{"compound": "indium monosulfide (InS)", "system": "isolated sheet, two layers, turned 180°, S over S", "method": "HSE06@PBE", "theoretical minimum vertical band gap [eV]": 2.330}
{"compound": "indium monotelluride (InTe)", "system": "isolated sheet, two layers, parallel, Te over a hollow", "method": "optB86b-vdW", "theoretical minimum vertical band gap [eV]": 1.049}
{"compound": "MoTe2", "system": "sheet, two layers, turned 180°, Te over a hollow", "method": "HSE06", "theoretical minimum vertical band gap [eV]": 1.607}
{"compound": "lead(II) chloride (PbCl2)", "system": "isolated sheet", "method": "HSE06@PBE", "theoretical minimum vertical band gap [eV]": 4.668}
{"compound": "In2SeS", "system": "sheet, two layers, turned 180°, Se over S", "method": "PBE+D3(BJ)", "theoretical minimum vertical band gap [eV]": 1.379}
{"compound": "tungsten disulphide (WS2)", "system": "isolated sheet, two layers, turned 180°, S over S", "method": "r2SCAN+rVV10+SOC", "theoretical minimum vertical band gap [eV]": 1.797}
{"compound": "InGaSe2", "system": "sheet, two layers, parallel, Se over Ga", "method": "PBE+D3(BJ)", "theoretical minimum vertical band gap [eV]": 1.094}
{"compound": "germanium carbide (GeC)", "system": "isolated sheet, two layers, parallel, C over C", "method": "PBE", "theoretical minimum vertical band gap [eV]": 1.472}
{"compound": "tin(IV) sulfide (SnS2)", "system": "isolated sheet, two layers, parallel, S over a deeper S", "method": "HSE06", "theoretical minimum vertical band gap [eV]": 2.593}
{"compound": "WSeTe", "system": "sheet, two layers, turned 180°, Te over W", "method": "LDA (VWN)", "theoretical minimum vertical band gap [eV]": 0.861}
{"compound": "Sb2Se2Te", "system": "sheet, two layers, parallel, Se over Se", "method": "PBE+D3(BJ)", "theoretical minimum vertical band gap [eV]": 0.411}
{"compound": "ZrSSe", "system": "isolated sheet, two layers, turned 180°, S over S", "method": "LDA", "theoretical minimum vertical band gap [eV]": 1.107}
{"compound": "MoS2", "system": "sheet, two layers, parallel, S over S", "method": "HSE06", "theoretical minimum vertical band gap [eV]": 2.390}
{"compound": "indium monoselenide (InSe)", "system": "isolated sheet", "method": "PBEsol+D3(BJ)", "theoretical minimum vertical band gap [eV]": 1.640}
{"compound": "tin(IV) selenide (SnSe2)", "system": "isolated sheet, two layers, turned 180°, Se over Se", "method": "HSE06@PBE", "theoretical minimum vertical band gap [eV]": 1.591}
{"compound": "WTe2", "system": "sheet, two layers, turned 180°, Te over Te", "method": "HSE06", "theoretical minimum vertical band gap [eV]": 1.664}
{"compound": "AsSbSe2Te", "system": "isolated sheet, two layers, turned 180°, Se over As", "method": "PBE+D3(BJ)", "remark": "doubtful", "theoretical minimum vertical band gap [eV]": 0.544}
{"compound": "BiSbSeTe2", "system": "isolated sheet, two layers, turned 180°, Te over Sb", "method": "r2SCAN+rVV10", "theoretical minimum vertical band gap [eV]": 0.688}
{"compound": "platinum(IV) sulfide (PtS2)", "system": "isolated sheet, two layers, turned 180°, S over a deeper S", "method": "HSE06", "theoretical minimum vertical band gap [eV]": 2.175}
{"compound": "gallium(II) selenide (GaSe)", "system": "isolated sheet, two layers, parallel, Se over Ga", "method": "rev-vdW-DF2", "theoretical minimum vertical band gap [eV]": 1.408}
{"compound": "SnBiSbTe4", "system": "isolated sheet, two layers, parallel, Te over Sb", "method": "HSE06@PBE", "theoretical minimum vertical band gap [eV]": 0.783}
{"compound": "InGaS2 (indium gallium sulfide)", "system": "isolated sheet, two layers, turned 180°, S over In", "method": "PBEsol+D3(BJ)", "theoretical minimum vertical band gap [eV]": 1.382}
{"compound": "Bi2Se2Te", "system": "isolated sheet, two layers, turned 180°, Se over Bi", "method": "PBE0@PBE", "theoretical minimum vertical band gap [eV]": 1.795}
{"compound": "GaTe", "system": "sheet, two layers, turned 180°, Te over Ga", "method": "PBE+D3(BJ)", "theoretical minimum vertical band gap [eV]": 1.321}